rhombohedral Hf3RhS6 (space group No. 148) | r2SCAN meta-GGA | sizes of spin moments (with spin-orbit coupling, Rh): 0.70 μB
monoclinic Cs2NpO10S2 (space group No. 14) | r²SCAN+U | sizes of spin moments (with spin-orbit coupling, Np): 0.73 μB | net spin moment (with spin-orbit coupling): 0.93 μB per formula unit
orthorhombic AgKPu2S4 (space group No. 63) | r2SCAN meta-GGA | sizes of spin moments (with spin-orbit coupling, Pu): 4.57 μB
GaTiSnCl6 (space group C2) | r²SCAN+U+rVV10 | sizes of spin moments (with spin-orbit coupling, Ti): 0.83 μB | net spin moment (with spin-orbit coupling): 1.00 μB per formula unit
monoclinic Cl6FrRe (space group No. 15) | r²SCAN+rVV10 | sizes of spin moments (with spin-orbit coupling, Re): 1.17 μB | net spin moment (with spin-orbit coupling): 1.94 μB per formula unit
HfCoZn11 (space group C2/m) | r2SCAN meta-GGA | sizes of spin moments (with spin-orbit coupling, Co): 1.20 μB | net spin moment (with spin-orbit coupling): 1.27 μB per formula unit
cubic WZn6 (space group No. 225) | r2SCAN meta-GGA | sizes of spin moments (with spin-orbit coupling, W): 0.14 μB | net spin moment (with spin-orbit coupling): 0.21 μB per formula unit
tetragonal AuO2Rb2 (space group No. 139) | r²SCAN+rVV10 | sizes of spin moments (with spin-orbit coupling, Au): 0.23 μB | sizes of spin moments (with spin-orbit coupling, O): 0.31 μB
monoclinic CaCrCs2I6 (space group No. 12) | r²SCAN+U+rVV10 | sizes of spin moments (with spin-orbit coupling, Cr): 3.76 μB
tetragonal CoPt2Zn (space group No. 139) | r2SCAN meta-GGA | sizes of spin moments (with spin-orbit coupling, Co): 2.11 μB | sizes of spin moments (with spin-orbit coupling, Pt): 0.18 μB | net spin moment (with spin-orbit coupling): 2.33 μB per formula unit
ThSi2-type plutonium disilicide | r2SCAN meta-GGA | sizes of spin moments (with spin-orbit coupling, Pu): 4.73 μB
monoclinic CoCuMnTe3 (space group No. 11) | r²SCAN+rVV10 | sizes of spin moments (with spin-orbit coupling, Co): 1.87 μB | sizes of spin moments (with spin-orbit coupling, Mn): 3.91 μB | net spin moment (with spin-orbit coupling): 1.71 μB per formula unit
orthorhombic Ca2Ir2Zn (space group No. 71) | r2SCAN meta-GGA | sizes of spin moments (with spin-orbit coupling, Ir): 0.16 μB
hexagonal CrSn2Ti6 (space group No. 189) | r2SCAN meta-GGA | sizes of spin moments (with spin-orbit coupling, Cr): 2.06 μB
orthorhombic Mg2O8PaPu (space group No. 65) | r2SCAN meta-GGA | sizes of spin moments (with spin-orbit coupling, Pu): 0.99 μB
trigonal Br6PuRbSc (space group No. 163) | r²SCAN+rVV10 | sizes of spin moments (with spin-orbit coupling, Sc): 0.34 μB | sizes of spin moments (with spin-orbit coupling, Pu): 5.03 μB | net spin moment (with spin-orbit coupling): 5.86 μB per formula unit